Relaxed structures from a DFT study of Al on In's site at the P core of the 90° Shockley partial in InP (F-43m)

They can include metastable forms and reference structures, such as a clean host or a free molecule. Learned potentials proposed many of the starting structures, and made any amorphous part.

The defect in the dipole's cell (AlIn287P288), relaxed in r2SCAN:
576
Lattice="20.4103 -20.5032 0.021 22.9027 20.5032 -0.0398 0 0 16.707" pbc="T T T"
P 11.419 -10.668 0.023
P 21.15 -7.258 0
P 28.304 -7.261 -0.001
In 8.953 -6.366 0.017
In 30.689 -6.396 -0.004
P 37.687 -3.931 -0.002
P 8.853 -3.811 0.015
In 3.962 -2.979 0.007
In 18.94 -2.984 -0.004
P 19.365 -0.449 -0.009
In 1.104 0.427 0.003
In 8.184 0.406 0.034
P 36.876 2.935 -0.007
P 22.071 2.992 -0.01
In 17.375 3.901 -0.005
In 24.488 3.866 -0.011
P 17.44 6.445 0.004
P 24.6 6.421 -0.005
P 31.884 6.355 0.04
In 19.831 7.283 -0.004
In 27.022 7.263 0.002
In 34.307 7.252 -0.006
P 12.646 9.793 -0.016
P 19.841 9.834 0.004
P 27.055 9.824 -0.005
In 15.041 10.623 0.031
In 22.237 10.694 -0.009
In 29.474 10.685 0.009
P 29.442 13.247 -0.014
P 22.182 13.252 -0.015
In 17.389 14.024 -0.005
In 24.587 14.104 -0.02
In 19.632 17.493 -0.031
P 3.529 -0.441 0.066
In 31.864 3.775 0.112
P 15.005 13.171 0.088
In 14.545 0.595 0.195
In 33.142 -3.085 0.263
P 33.917 -0.62 0.899
In 12.055 0.597 1.462
P 35.99 -0.632 1.738
P 12.758 -3.717 1.928
In 12.677 -6.295 2.03
In 29.623 -3.037 2.048
P 30.05 -0.498 2.002
In 25.387 0.447 1.992
In 40.839 0.447 2.038
P 11.424 3.04 2.012
In 6.754 3.897 2.03
In 13.785 3.944 2.047
In 9.064 7.284 2.027
In 23.219 17.51 2.05
P 22.833 20.056 2.045
P 17.621 -17.507 2.089
In 20.034 -16.648 2.094
P 19.912 -14.094 2.092
P 27.082 -14.059 2.065
In 15.032 -13.264 2.098
In 22.32 -13.241 2.09
P 15.04 -10.684 2.093
P 22.287 -10.683 2.087
P 29.446 -10.676 2.074
In 31.851 -9.882 2.077
In 10.217 -9.761 2.116
In 17.468 -9.821 2.093
In 24.686 -9.821 2.088
P 17.526 -7.254 2.098
P 24.723 -7.266 2.085
P 31.829 -7.338 2.07
P 10.235 -7.175 2.103
In 19.954 -6.401 2.089
In 27.122 -6.423 2.084
P 27.231 -3.865 2.072
P 5.221 -3.816 2.107
P 20.121 -3.841 2.09
In 36.49 -3.146 2.093
In 22.552 -2.968 2.067
In 7.646 -2.914 2.142
In 15.287 -2.926 2.059
P 15.907 -0.438 2.118
P 22.95 -0.425 2.056
In 4.78 0.43 2.131
In 18.28 0.427 2.108
P 4.39 2.977 2.07
P 18.506 2.984 2.083
P 25.71 2.992 2.063
In 35.543 3.722 2.08
In 28.168 3.811 2.067
In 20.898 3.855 2.084
P 35.509 6.319 2.069
P 21.005 6.412 2.087
P 28.247 6.382 2.081
P 13.838 6.479 2.081
In 30.678 7.238 2.133
In 16.244 7.263 2.094
In 23.405 7.281 2.086
P 16.243 9.809 2.116
P 23.437 9.84 2.083
P 30.708 9.819 2.097
In 18.634 10.662 2.094
In 25.849 10.696 2.083
P 18.582 13.215 2.094
P 25.812 13.258 2.073
In 20.968 14.085 2.077
In 28.229 14.127 2.078
P 20.831 16.641 2.058
In 34.215 -6.537 2.215
P 7.234 -0.376 2.252
P 33.033 2.885 2.252
P 34.133 -3.997 2.386
In 32.349 0.419 2.651
P 12.319 -0.417 3.854
In 28.831 0.423 4.038
In 37.073 0.425 3.99
P 30.633 -4.061 4.14
In 11.649 -2.883 4.088
P 26.447 -0.44 4.13
P 39.553 -0.439 4.055
P 14.921 2.977 4.12
P 36.846 2.969 4.15
P 7.874 3.106 4.141
In 39.286 3.838 4.13
In 10.264 3.942 4.11
P 10.254 6.484 4.117
P 24.432 16.647 4.143
In 19.622 17.523 4.13
P 21.225 -17.52 4.181
In 23.627 -16.662 4.183
P 16.276 -14.105 4.18
P 23.505 -14.107 4.179
In 25.9 -13.252 4.171
In 18.698 -13.247 4.179
P 11.424 -10.678 4.195
P 18.678 -10.687 4.177
P 25.853 -10.7 4.174
In 28.249 -9.873 4.167
In 13.838 -9.764 4.172
In 21.092 -9.831 4.176
P 21.144 -7.272 4.174
P 28.248 -7.331 4.173
P 13.867 -7.18 4.151
In 30.658 -6.586 4.178
In 16.319 -6.363 4.181
In 23.548 -6.403 4.17
In 9.033 -6.235 4.195
P 37.684 -3.903 4.198
P 16.444 -3.799 4.188
P 23.695 -3.847 4.165
P 9.068 -3.629 4.199
In 3.935 -2.991 4.185
In 18.915 -2.966 4.173
In 26.099 -2.986 4.159
P 3.533 -0.448 4.174
P 19.366 -0.433 4.234
In 1.129 0.431 4.15
In 14.715 0.403 4.194
In 21.795 0.436 4.176
P 29.359 2.942 4.185
P 22.09 2.988 4.165
In 17.31 3.832 4.163
In 24.507 3.857 4.156
P 17.407 6.391 4.181
P 24.618 6.419 4.166
P 31.881 6.351 4.245
In 19.802 7.25 4.174
In 34.311 7.238 4.165
In 12.648 7.299 4.164
In 27.039 7.275 4.166
P 12.632 9.841 4.166
P 19.826 9.807 4.178
P 27.083 9.845 4.165
In 15.044 10.618 4.208
In 22.222 10.677 4.172
In 29.504 10.732 4.176
P 22.172 13.235 4.165
P 29.511 13.314 4.16
In 17.385 14.044 4.186
In 24.575 14.092 4.159
In 31.85 3.771 4.335
P 15.016 13.159 4.259
In 8.358 0.587 4.381
In 32.919 -3.124 4.481
P 32.251 -0.635 5.127
In 10.844 0.59 5.652
P 30.175 -0.634 5.951
P 36.115 -0.502 6.138
In 40.811 0.43 6.146
In 29.586 -3.129 6.233
In 25.362 0.459 6.247
P 11.429 3.04 6.174
In 20.891 3.839 6.25
In 28.132 3.85 6.248
In 13.818 3.865 6.221
P 13.829 6.424 6.237
In 9.064 7.276 6.22
P 25.803 13.239 6.244
In 20.965 14.093 6.248
In 28.218 14.104 6.241
P 20.82 16.653 6.224
In 23.212 17.52 6.227
P 22.842 20.071 6.193
P 17.596 -17.519 6.262
In 20.016 -16.663 6.267
P 19.901 -14.105 6.27
P 27.08 -14.067 6.273
In 22.31 -13.253 6.268
In 15.073 -13.221 6.269
P 15.055 -10.654 6.257
P 22.277 -10.694 6.267
P 29.447 -10.68 6.259
In 31.849 -9.872 6.285
In 10.22 -9.765 6.282
In 17.482 -9.813 6.264
In 24.676 -9.832 6.259
P 17.535 -7.253 6.257
P 24.707 -7.278 6.262
P 31.837 -7.331 6.294
P 10.235 -7.178 6.279
In 27.108 -6.452 6.263
In 19.959 -6.403 6.261
In 12.677 -6.298 6.264
P 27.194 -3.898 6.261
P 5.2 -3.846 6.263
P 20.115 -3.848 6.255
P 12.749 -3.714 6.27
In 36.495 -3.051 6.277
In 22.538 -2.976 6.257
In 7.613 -2.921 6.265
In 15.259 -2.912 6.301
P 6.99 -0.434 6.315
P 22.957 -0.438 6.262
In 4.621 0.423 6.297
In 18.123 0.431 6.308
P 4.38 2.981 6.257
P 18.485 2.977 6.255
P 25.692 3.003 6.256
In 35.636 3.844 6.28
In 6.755 3.886 6.257
P 21.001 6.401 6.259
P 28.236 6.41 6.266
P 35.557 6.405 6.255
In 16.226 7.249 6.269
In 23.404 7.266 6.253
In 30.666 7.265 6.31
P 16.235 9.799 6.295
P 23.434 9.826 6.257
P 30.704 9.838 6.272
In 18.629 10.649 6.265
In 25.847 10.678 6.254
P 18.585 13.201 6.265
In 34.229 -6.528 6.366
P 15.662 -0.374 6.416
P 33.217 2.939 6.435
P 34.177 -3.984 6.483
In 33.837 0.463 6.826
P 10.574 -0.435 8.028
In 29.13 0.428 8.196
In 37.353 0.402 8.171
In 25.893 -13.204 8.346
P 25.871 -10.654 8.348
In 28.275 -9.822 8.345
P 13.9 -7.228 8.329
P 16.497 -3.84 8.348
In 26.11 -2.961 8.345
In 11.274 -2.903 8.259
P 19.367 -0.451 8.345
P 39.739 -0.455 8.281
P 26.644 -0.433 8.262
In 21.77 0.44 8.33
P 36.875 2.935 8.348
P 7.931 2.982 8.323
P 22.074 2.989 8.344
P 29.394 2.969 8.317
P 14.999 3.11 8.332
In 10.291 3.895 8.275
In 17.375 3.902 8.347
In 24.49 3.864 8.342
In 39.29 3.852 8.325
P 10.252 6.443 8.301
P 24.601 6.419 8.349
In 12.651 7.257 8.326
In 19.831 7.283 8.348
In 34.308 7.252 8.349
P 12.639 9.802 8.342
In 22.236 10.693 8.344
P 29.442 13.246 8.34
P 22.18 13.251 8.337
In 24.586 14.103 8.332
P 24.45 16.66 8.313
In 19.626 17.491 8.324
P 21.215 -17.523 8.357
In 23.613 -16.66 8.361
P 16.279 -14.092 8.362
P 23.509 -14.1 8.357
In 18.701 -13.238 8.361
P 11.42 -10.667 8.377
P 18.676 -10.676 8.358
In 13.846 -9.797 8.353
In 21.092 -9.823 8.356
P 21.141 -7.262 8.356
P 28.302 -7.267 8.352
In 8.953 -6.366 8.37
In 16.342 -6.393 8.352
In 23.55 -6.399 8.353
In 30.699 -6.429 8.375
P 30.771 -3.863 8.378
P 37.676 -3.929 8.358
P 8.854 -3.811 8.368
P 23.705 -3.838 8.35
In 3.961 -2.98 8.359
In 18.945 -2.987 8.355
P 3.528 -0.442 8.419
In 1.103 0.425 8.355
In 8.184 0.406 8.387
P 17.44 6.446 8.355
P 31.885 6.356 8.396
In 27.024 7.258 8.359
P 19.84 9.834 8.355
P 27.056 9.821 8.351
In 15.036 10.628 8.385
In 29.474 10.684 8.363
P 14.997 13.178 8.441
In 17.384 14.026 8.35
In 14.545 0.596 8.547
In 31.868 3.776 8.473
In 33.174 -3.087 8.643
P 33.923 -0.617 9.261
In 12.055 0.597 9.815
P 35.996 -0.63 10.097
P 12.758 -3.717 10.281
In 25.387 0.446 10.343
P 17.622 -17.507 10.443
In 20.034 -16.648 10.448
P 19.912 -14.094 10.446
P 27.081 -14.059 10.42
In 22.32 -13.241 10.444
P 15.039 -10.685 10.448
P 22.287 -10.684 10.441
P 29.446 -10.677 10.43
In 31.851 -9.884 10.446
In 17.468 -9.822 10.449
In 24.686 -9.821 10.441
P 24.723 -7.266 10.438
In 19.954 -6.402 10.448
In 27.121 -6.424 10.436
In 12.677 -6.295 10.384
P 27.231 -3.867 10.433
In 22.552 -2.969 10.445
In 15.287 -2.926 10.412
P 30.044 -0.508 10.368
P 22.95 -0.426 10.413
In 40.842 0.447 10.393
P 4.39 2.977 10.424
P 11.424 3.04 10.365
P 18.506 2.984 10.435
P 25.71 2.991 10.419
In 35.542 3.718 10.436
In 28.169 3.806 10.439
In 6.754 3.896 10.384
In 13.785 3.944 10.398
In 20.898 3.855 10.436
P 35.508 6.316 10.424
P 21.005 6.412 10.438
P 28.247 6.378 10.442
P 13.838 6.479 10.432
In 9.063 7.283 10.382
In 16.244 7.263 10.445
In 23.405 7.281 10.439
P 23.437 9.84 10.436
In 18.633 10.662 10.446
In 25.848 10.696 10.436
P 18.582 13.215 10.446
P 25.812 13.258 10.425
In 20.968 14.085 10.429
In 28.228 14.127 10.431
P 20.832 16.641 10.41
In 23.22 17.51 10.402
P 22.835 20.056 10.4
In 15.031 -13.265 10.453
In 10.217 -9.762 10.471
P 17.526 -7.255 10.454
P 31.831 -7.341 10.458
P 10.235 -7.176 10.457
P 5.221 -3.816 10.459
P 20.122 -3.841 10.456
In 36.494 -3.143 10.464
In 29.626 -3.049 10.484
In 7.646 -2.914 10.494
P 15.907 -0.438 10.469
In 4.78 0.43 10.484
In 18.279 0.427 10.46
In 30.678 7.237 10.489
P 16.243 9.809 10.466
P 30.708 9.818 10.451
In 34.218 -6.54 10.578
P 7.234 -0.376 10.605
P 33.032 2.872 10.612
P 34.141 -4.002 10.772
In 32.34 0.403 11.019
P 12.319 -0.417 12.207
In 37.077 0.425 12.347
In 11.648 -2.884 12.441
P 39.557 -0.438 12.411
In 28.828 0.395 12.415
P 21.227 -17.518 12.534
In 23.628 -16.659 12.537
P 16.278 -14.103 12.534
P 23.507 -14.105 12.532
In 18.7 -13.244 12.533
In 25.902 -13.249 12.526
P 11.423 -10.68 12.549
P 18.683 -10.684 12.532
P 25.855 -10.696 12.527
In 28.251 -9.87 12.524
In 13.837 -9.765 12.527
In 21.098 -9.827 12.531
P 21.153 -7.268 12.53
P 28.249 -7.328 12.526
P 13.866 -7.181 12.505
In 16.318 -6.362 12.537
In 23.558 -6.398 12.528
In 9.033 -6.236 12.548
P 16.441 -3.799 12.544
P 23.729 -3.843 12.534
In 3.936 -2.99 12.538
In 18.91 -2.964 12.532
In 26.143 -2.99 12.544
P 3.534 -0.447 12.528
P 26.437 -0.439 12.484
In 1.131 0.433 12.505
In 14.715 0.402 12.546
In 21.792 0.439 12.53
P 14.921 2.975 12.472
P 22.087 2.99 12.519
P 36.849 2.969 12.504
P 7.874 3.105 12.495
In 17.31 3.831 12.515
In 39.289 3.84 12.485
In 10.265 3.939 12.464
In 24.504 3.858 12.509
P 17.407 6.391 12.532
P 24.617 6.42 12.519
P 10.255 6.482 12.472
In 19.802 7.25 12.526
In 34.31 7.236 12.519
In 12.651 7.29 12.52
In 27.037 7.277 12.522
P 12.638 9.831 12.526
P 19.827 9.806 12.529
P 27.082 9.847 12.519
In 22.222 10.677 12.524
In 29.504 10.732 12.53
P 22.173 13.235 12.517
P 29.51 13.314 12.513
In 17.391 14.042 12.542
In 24.576 14.093 12.511
P 24.434 16.648 12.495
In 19.632 17.525 12.486
In 30.65 -6.566 12.555
P 30.579 -4.034 12.63
P 37.697 -3.905 12.557
P 9.067 -3.63 12.552
P 19.364 -0.431 12.588
P 29.362 2.917 12.553
P 31.88 6.346 12.6
In 15.049 10.612 12.563
P 15.025 13.151 12.616
In 8.358 0.586 12.734
In 31.849 3.766 12.692
In 32.904 -3.141 12.86
P 32.22 -0.666 13.503
In 10.844 0.588 14.005
P 30.131 -0.768 14.312
P 36.103 -0.504 14.487
In 40.814 0.433 14.501
P 11.43 3.038 14.528
P 22.844 20.073 14.547
P 17.601 -17.516 14.616
In 20.02 -16.657 14.621
P 19.907 -14.098 14.624
P 27.081 -14.066 14.627
In 15.073 -13.221 14.623
In 22.317 -13.241 14.622
P 15.056 -10.654 14.61
P 22.292 -10.679 14.621
P 29.449 -10.681 14.613
In 31.851 -9.878 14.64
In 10.219 -9.766 14.636
In 17.484 -9.811 14.618
In 24.692 -9.808 14.612
P 17.538 -7.252 14.61
P 10.234 -7.179 14.633
P 24.742 -7.248 14.615
In 19.962 -6.401 14.615
In 27.146 -6.401 14.616
In 12.675 -6.298 14.618
P 5.2 -3.845 14.617
P 20.12 -3.846 14.609
P 27.371 -3.836 14.615
P 12.746 -3.714 14.623
Al 29.632 -3.13 14.575
In 36.501 -3.05 14.629
In 22.543 -2.975 14.611
In 7.613 -2.921 14.618
P 22.952 -0.435 14.616
In 25.355 0.463 14.602
P 4.38 2.982 14.611
P 18.483 2.979 14.609
P 25.689 3.006 14.609
In 20.888 3.842 14.603
In 28.13 3.848 14.604
In 35.637 3.842 14.633
In 6.755 3.886 14.61
In 13.819 3.858 14.575
P 13.832 6.416 14.591
P 20.999 6.403 14.612
P 28.235 6.408 14.618
P 35.558 6.403 14.609
In 16.228 7.244 14.623
In 9.065 7.275 14.573
In 23.403 7.267 14.606
P 16.24 9.794 14.649
P 23.434 9.828 14.61
P 30.703 9.838 14.625
In 18.633 10.646 14.619
In 25.846 10.681 14.607
P 18.591 13.199 14.619
P 25.803 13.241 14.597
In 20.97 14.094 14.602
In 28.218 14.105 14.595
P 20.828 16.653 14.579
In 23.218 17.522 14.581
P 31.843 -7.338 14.65
In 34.236 -6.538 14.721
In 15.254 -2.911 14.654
P 6.99 -0.434 14.669
In 4.621 0.424 14.651
In 18.121 0.433 14.661
In 30.665 7.265 14.663
P 34.19 -3.996 14.841
P 15.66 -0.373 14.77
P 33.219 2.934 14.786
In 33.821 0.455 15.178
P 10.574 -0.435 16.382
In 29.125 0.403 16.526
In 37.346 0.4 16.519
P 30.72 -3.815 16.594
In 11.273 -2.903 16.614
P 39.734 -0.454 16.631
P 26.636 -0.43 16.616
In 10.292 3.893 16.628
P 21.216 -17.521 16.711
In 23.614 -16.657 16.715
P 16.282 -14.09 16.715
P 23.511 -14.097 16.71
In 18.703 -13.235 16.714
In 25.894 -13.199 16.699
P 18.681 -10.673 16.711
P 25.875 -10.649 16.702
In 13.846 -9.798 16.706
In 21.097 -9.819 16.708
In 28.277 -9.816 16.696
P 13.899 -7.228 16.682
In 16.341 -6.393 16.703
In 23.56 -6.394 16.702
P 16.493 -3.839 16.699
P 23.737 -3.834 16.688
In 26.152 -2.965 16.668
In 21.767 0.444 16.683
P 29.396 2.95 16.659
P 7.931 2.981 16.676
P 15 3.109 16.688
In 39.29 3.853 16.678
P 10.253 6.441 16.654
In 12.653 7.25 16.679
P 24.451 16.661 16.669
